DFT results

Rh4NiAu [P4/mmm, No. 123] was studied in PBEsol, where its electronic DOS in a window of about ±0.2 eV centered on the Fermi energy equals 1.654 states/eV per atom, its G_VRH equals 107.9 GPa, its isotropic Young's modulus in the Voigt–Reuss–Hill (VRH) scheme equals 283.2 GPa, its elastic modulus C11 equals 419.4 GPa, its elastic modulus C12 equals 154.6 GPa and its elastic modulus C13 equals 202.3 GPa. rock-salt lead selenide [Fm-3m, No. 225] (-3.6% uniaxial deformation along [111], cell otherwise fixed) was studied in N12, where its energy relative to the unstrained structure equals 9.156 meV atom⁻¹ and its applied uniaxial stress (σ > 0 for tension) equals -2.700 GPa. Within PBEsol, Ca3PCl3 [Pm-3m, No. 221] is found to have an enthalpy of formation of -2.1 eV/atom. Ga5P2As3 [Imm2] was studied in vdW-DF-C09, where its hole eff. mass (directional harmonic avg.) equals 0.148 m_0. Within PBEsol, Ag2AlBS4 [I-4, No. 82] is found to have an electron effective mass m* of 0.23 m_0. Ag2ScInBr6 [R3, No. 146] was studied in PET-MAD-S 1.6 (machine-learned potential), where its lowest Γ-point phonon frequency excluding acoustic modes (imaginary reported as negative) equals 33.04 cm-1. Within PBEsol, Ti2VMoC4 [P2/m] is found to have a Debye temperature from elastic constants of 914.1 K. Cs3RbLi2P2 [Pm, No. 6] (-3% strain applied along the [100] axis) was studied in r2SCAN, where its calculated E_g equals 1.4 eV.